DFT results

CB electrons in PbTe2 (Pa-3) was studied in HSE06 + spin-orbit coupling, where its (PF/τ)_max (300 K) equals 22 ×10¹⁰ W/(m K² s), its (PF/τ)_max (600 K) equals 35 ×10¹⁰ W/(m K² s) and its (PF/τ)_max (900 K) equals 40 ×10¹⁰ W/(m K² s).
Within r²SCAN + spin-orbit coupling, free holes in HgKF3 (Pm-3m) (remark: The undoped crystal's own electrons and holes change the coefficient by 10 μV/K or more up to 10¹⁸ per cm³ at 900 K, and the second set's often at heavier doping and lower temperature too. Those values hang on the gap, and on giving electrons and holes the same relaxation time. r2SCAN usually makes a gap too narrow. HSE06 gives these bands a gap of 2.16 eV) is found to have a (PF/τ)_max (300 K) of 34 ×10¹⁰ W/(m K² s), a (PF/τ)_max (600 K) of 64 ×10¹⁰ W/(m K² s) and a (PF/τ)_max (900 K) of 90 ×10¹⁰ W/(m K² s).
Free holes in chalcopyrite silver gallium diselenide was studied in r²SCAN + spin-orbit coupling (remark: The undoped crystal's own electrons and holes change the coefficient by 10 μV/K or more up to 10¹⁸ per cm³ at 900 K, and the second set's often at heavier doping and lower temperature too. Those values hang on the gap, and on giving electrons and holes the same relaxation time. r2SCAN usually makes a gap too narrow. HSE06 gives these bands a gap of 1.37 eV), where its (PF/τ)_max (300 K) equals 10 ×10¹⁰ W/(m K² s), its (PF/τ)_max (600 K) equals 29 ×10¹⁰ W/(m K² s) and its (PF/τ)_max (900 K) equals 44 ×10¹⁰ W/(m K² s).
Electrons in Ca2Hf7O16 (R-3) was studied in r²SCAN + spin-orbit coupling, where its (PF/τ)_max (300 K) equals 10 ×10¹⁰ W/(m K² s), its (PF/τ)_max (600 K) equals 9.6 ×10¹⁰ W/(m K² s) and its (PF/τ)_max (900 K) equals 10 ×10¹⁰ W/(m K² s).